PbSc gate electrode on hafnium silicate | r2SCAN with HSE06 band edges (remark: a learned potential made the glass; doubtful) | p-type Schottky barrier height 4.984 eV
pentatungsten trisilicide (110)/tellurium(10-10) Schottky contact | r2SCAN+rVV10 with HSE06 band edges (remark: this method failed a lab check: a barrier's change between two metals on one substrate) | n-type Schottky barrier height 0.37 eV | p-type Schottky barrier height 0.04 eV
α-FeSi2 on CdS(0001) | r2SCAN with HSE06 band edges (remark: this method failed a lab check: a barrier's change between two contacts on one III–V crystal; this method failed a lab check: a barrier's change between two nitrides or other such compounds on Si or Ge) | n-type Schottky barrier height 0.16 eV | p-type Schottky barrier height 2.01 eV
titanium dioxide (101) (rutile type)–tin(100) interface | r2SCAN+rVV10 with HSE06 band edges | n-type Schottky barrier height 0.35 eV
junction between silicon and Ge<sub>0.71875</sub>Si<sub>0.28125</sub>, coherently strained to (001)-oriented Si<sub>0.65625</sub>Ge<sub>0.34375</sub> | HSE06+SOC | CBM of Ge0.71875Si0.28125 relative to Si 0.477 eV | VBM of Si relative to Ge0.71875Si0.28125 -0.577 eV | calculated band gap of Si 0.896 eV | calculated band gap of Ge0.71875Si0.28125 0.796 eV
film of AlInAs<sub>2</sub>(001) [zincblende (100)] on magnesium silicon arsenide (001), lattice match 2 | r2SCAN+rVV10 (remark: not checked against measurements) | VBM of AlInAs<sub>2</sub> relative to MgSiAs<sub>2</sub> 0.12 eV | CBM of AlInAs<sub>2</sub> relative to MgSiAs<sub>2</sub> -0.20 eV
RhO2 on CdS(0001) | DFT-r2SCAN | interfacial energy γ -0.11 J/m^2
P63/mmc WS2(0001) on P-3m1 TiS2(0001) | r2SCAN+rVV10 with HSE06 band edges | VBM of WS<sub>2</sub> relative to TiS<sub>2</sub> 0.71 eV | CBM of WS<sub>2</sub> relative to TiS<sub>2</sub> 1.60 eV
film of Ta<sub>0.9</sub>Si<sub>0.1</sub>O<sub>2.45</sub> on 4H-SiC | dielectric-dependent PBE0 (remark: a learned potential made the glass) | calculated band gap of the dielectric 5.788 eV
diplatinum silicide on diamond(111) | r2SCAN with HSE06 band edges (remark: this method failed its lab check) | n-type Schottky barrier height 4.43 eV | p-type Schottky barrier height 0.87 eV
film of zinc selenide (100) on aluminum arsenide (100), lattice match 2 | DFT-HSE06 | VBM of ZnSe relative to AlAs -0.17 eV [lab value: the interface of ZnSe with AlAs: valence band offset 0.4 eV (AlAs's edge is the higher)]
crystalline W<sub>3</sub>TaC<sub>4</sub> gate electrode on zirconia, with 2 interfacial O atoms per nm² | r2SCAN with HSE06 band edges (remark: a learned potential made the glass; doubtful) | p-type Schottky barrier height 3.259 eV
junction between strontium stannate and calcium stannate, coherently strained to (001)-oriented CaSnO<sub>3</sub> | a dielectric-dependent hybrid+SOC (remark: this method failed a lab check: barrier for electrons) | CBM of CaSnO<sub>3</sub> relative to SrSnO<sub>3</sub> 0.453 eV
Ta<sub>3</sub>AlC<sub>2</sub>(0001) deposited on ThIr<sub>5</sub>(0001) | r2SCAN+rVV10 | work of separation 6.31 J/m^2 | d<sub>min</sub> (film–substrate) 2.65 angstrom | ΔΦ (Ta<sub>3</sub>AlC<sub>2</sub> relative to ThIr<sub>5</sub>) -0.39 eV
niobium pentoxide (100) deposited on molybdenum mononitride (11-20) | r2SCAN+rVV10 (remark: an idealized interface; this method failed its lab check) | inverse interfacial capacitance density at fixed ionic positions -2.7 m²/F | added EOT (electronic response only) -0.9 angstrom
Mo0.75W0.25Te2 on WS2 | HSE06 with r2SCAN's spin-orbit shift | calculated band gap of WS<sub>2</sub> 2.044 eV | calculated band gap of Mo<sub>0.75</sub>W<sub>0.25</sub>Te<sub>2</sub> 1.328 eV
P-3m1 CaMg2As2(10-11) on I41/amd Mg2NF(001) | r2SCAN+rVV10 with HSE06 band edges | VBM of CaMg<sub>2</sub>As<sub>2</sub> relative to Mg<sub>2</sub>NF 1.30 eV | CBM of CaMg<sub>2</sub>As<sub>2</sub> relative to Mg<sub>2</sub>NF -0.53 eV
F interstitial at the interface between the Si layer and the underlying Si<sub>0.75</sub>Ge<sub>0.25</sub>(001), at a coverage of 1.66 × 10¹⁴ atoms cm⁻² | DFT-r2SCAN (remark: the alloy is an ordered stand-in) | relative energy of an interstitial in the bulk of Si<sub>0.75</sub>Ge<sub>0.25</sub> (main interface site as zero) 0.06 eV | energy of an interstitial at the interface relative to the main interface site 0.00 eV | energy of an interstitial in bulk Si relative to the main interface site 0.01 eV
C2/m Ga4GeO8(001) on F-43m InP(110) | r2SCAN+rVV10 with HSE06 band edges | VBM of Ga<sub>4</sub>GeO<sub>8</sub> relative to InP -2.61 eV | CBM of Ga<sub>4</sub>GeO<sub>8</sub> relative to InP 0.26 eV
lanthanum tantalate (100) deposited on strontium titanate (110) | r2SCAN+rVV10 | work of separation 1.25 J/m^2 | d<sub>min</sub> (film–substrate) 2.38 angstrom | interface dipole Δ -0.31 eV
AlB2-type yttrium disilicide (10-10) deposited on praseodymium scandate (101) | r2SCAN+rVV10 (remark: this method failed a lab check: work of separation) | work of separation 1.78 J/m^2
Bi-doped Y<sub>3</sub>Si<sub>5</sub>(0001)/Si(111) interface (Bi on Si site), at a coverage of 1.3 × 10¹⁴ atoms cm⁻² | DFT-r2SCAN (remark: the Fermi level reaches a band edge; a lone dopant may differ; an idealized interface; this method failed its lab check) | n-type Schottky barrier height 0.03 eV | hole barrier height 0.75 eV
R-3c Ba3W2O9(11-23) on Immm Na2PtO2(001) | r2SCAN+rVV10 | work of separation 0.68 J/m^2 | d<sub>min</sub> (film–substrate) 2.13 angstrom | interface dipole Δ 0.75 eV
junction between In<sub>0.875</sub>Al<sub>0.125</sub>As<sub>0.0625</sub>Sb<sub>0.9375</sub> and indium antimonide, coherently strained to (110)-oriented InSb | HSE06+SOC | CBM of InSb relative to In<sub>0.875</sub>Al<sub>0.125</sub>As<sub>0.0625</sub>Sb<sub>0.9375</sub> 0.044 eV | VBM of In<sub>0.875</sub>Al<sub>0.125</sub>As<sub>0.0625</sub>Sb<sub>0.9375</sub> relative to InSb -0.034 eV | calculated band gap of In<sub>0.875</sub>Al<sub>0.125</sub>As<sub>0.0625</sub>Sb<sub>0.9375</sub> 0.068 eV | calculated band gap of InSb 0.077 eV